First-principles data

According to PBEsol+DMFT, TiGeSi in Imm2, no. 44 has a computed bandgap of 0.00 eV.
According to LDA, InGaPAs in R3m, no. 160 (remark: without LO-TO splitting) has a maximum zone-center phonon frequency (no LO-TO splitting) of 360 1/cm.